## CuVF6 [I4/mmm]
r²SCAN results
electron mass m* in the basal (ab) plane: 0.83 m_0

## AlHg2KSe4 [I222]
r²SCAN+rVV10 results
electron effective mass along a: 0.16 m_0
electron effective mass m_e* along the b direction: 0.27 m_0
c-axis electron effective mass: 0.40 m_0

## RhKH2Cl8 [P-1]
r²SCAN+rVV10 results
effective mass m_n* for electrons 10° away from the c axis: 1.9 m_0
effective mass of electrons at an angle of 4° to [1−10]: 10 m_0
effective mass of electrons at an angle of 19° to [11−1]: 37 m_0

## Co2VScSb2 [Pmn2_1]
r²SCAN results
c-axis electron effective mass: 1.4 m_0
electron effective mass along a: 1.4 m_0
electron effective mass m_e* along the b direction: 6.7 m_0

## SnTlRbI4 [I4mm]
r²SCAN+rVV10 results
electron mass m* in the basal (ab) plane: 0.14 m_0
c-axis electron effective mass: 6.8 m_0

## Au3Rb3Cl8 [C2/c]
r²SCAN+rVV10 results
effective mass of electrons at an angle of 18° to [101]: 0.24 m_0
effective mass of electrons at an angle of 5° to [10−1]: 5.0 m_0
electron effective mass m_e* along the b direction: 11 m_0

## SmNaSe2 [R-3m]
r²SCAN+rVV10 results
electron mass m* in the basal (ab) plane: 0.44 m_0
c-axis electron effective mass: 0.62 m_0

## Sr2N2Cl [C2/c]
r²SCAN results
electron effective mass m_e* along the b direction: 0.40 m_0
effective mass m_n* for electrons 6° away from the c axis: 1.1 m_0
m_e* (6° from a*): 8.1 m_0

## Ti2Si2O7 [C2/m]
r²SCAN+U results
electron effective mass m_e* along the b direction: 8.9 m_0
effective mass m_n* for electrons 5° away from the c axis: 9.8 m_0
m_e* (5° from a*): 13 m_0

## TiZrCa2N4 [P2/m]
r²SCAN results
electron effective mass m_e* along the b direction: 0.30 m_0
effective mass of electrons at an angle of 2° to [101]: 0.32 m_0
electron effective mass along [10−1]: 0.50 m_0

## NH4Sb4F13 [I-4]
r²SCAN results
electron mass m* in the basal (ab) plane: 2.3 m_0
c-axis electron effective mass: 1.5 m_0

## Sr2LaOsO6 [P21/c]
r²SCAN results
electron effective mass m_e* along the b direction: 0.69 m_0
electron effective mass along a: 0.91 m_0

## C13H18N6O [P-1]
r²SCAN+rVV10 results
conduction-band effective mass at 9° to the b direction: 3.0 m_0
m_e* at 20° from a: 8.1 m_0
m_e* (⊥ ab): 38 m_0

## SnTi2Zn2O7 [Cmcm]
r²SCAN results
c-axis electron effective mass: 1.3 m_0
electron effective mass m_e* along the b direction: 2.2 m_0
electron effective mass along a: 5.1 m_0

## CoCaF4 [I4_1/a]
r²SCAN+U results
electron mass m* in the basal (ab) plane: 47 m_0

## CsRb2CuO2 [I4/mmm]
r²SCAN+rVV10 results
electron mass m* in the basal (ab) plane: 0.61 m_0
c-axis electron effective mass: 0.36 m_0

## Zn5SeS4 [I-4m2]
r²SCAN results
electron mass m* in the basal (ab) plane: 0.19 m_0
c-axis electron effective mass: 0.19 m_0

## C10H10CuN6O6 [P-1]
r²SCAN+rVV10 results
effective mass of electrons at an angle of 2° to [01−1]: 15 m_0

## NpBa2Se2S2 [I4/mmm]
r²SCAN+rVV10 results
electron mass m* in the basal (ab) plane: 2.1 m_0
c-axis electron effective mass: 7.3 m_0

## PdPr2RaO5 [P4/mbm]
r²SCAN results
electron mass m* in the basal (ab) plane: 3.5 m_0
c-axis electron effective mass: 3.0 m_0

## PaDyN2Se [I4mm]
r²SCAN results
electron mass m* in the basal (ab) plane: 1.3 m_0
c-axis electron effective mass: 2.5 m_0

## ErAl3(BO3)4 (erbium aluminum borate) [R32]
r²SCAN results
electron mass m* in the basal (ab) plane: 6.2 m_0
c-axis electron effective mass: 1.3 m_0

## Li2NiMnP2O8 [P2_1/m]
r²SCAN+U results
electron effective mass m_e* along the b direction: 3.0 m_0

## CaCs2I3Br [Immm]
r²SCAN+rVV10 results
electron effective mass m_e* along the b direction: 0.45 m_0
electron effective mass along a: 0.46 m_0

## K2N3I [P4/mbm]
r²SCAN results
electron mass m* in the basal (ab) plane: 0.59 m_0
c-axis electron effective mass: 1.9 m_0

## Ba2GeBr6 [P21/c]
r²SCAN+rVV10 results
electron effective mass m_e* along the b direction: 0.80 m_0
m_e* (6° from c*): 1.1 m_0
m_e* at 6° from a: 2.7 m_0

## TmI3 (thulium(III) iodide) [C2/m]
r²SCAN+rVV10 results
electron effective mass m_e* along the b direction: 0.56 m_0
effective mass of electrons at an angle of 10° to [101]: 0.70 m_0
effective mass of electrons at an angle of 10° to [10−1]: 1.5 m_0

## Fr2ZrP2O8 [P-3m1]
r²SCAN results
electron mass m* in the basal (ab) plane: 0.90 m_0

## C8H2Cl2O4Zn [P21/c]
r²SCAN+rVV10 results
electron effective mass m_e* along the b direction: 2.5 m_0
c-axis electron effective mass: 4.1 m_0

## UInNa2Cl8 [P2/m]
r²SCAN+U results
electron effective mass m_e* along the b direction: 0.54 m_0
effective mass of electrons at an angle of 3° to [101]: 0.73 m_0
electron effective mass along [10−1]: 1.9 m_0

## ZrNiBa2S5 [Cmc2_1]
r²SCAN+rVV10 results
electron effective mass along a: 0.29 m_0
c-axis electron effective mass: 1.1 m_0
electron effective mass m_e* along the b direction: 3.2 m_0

## Hg2MgRb3F9 [P-3m1]
r²SCAN results
electron mass m* in the basal (ab) plane: 0.47 m_0
c-axis electron effective mass: 0.59 m_0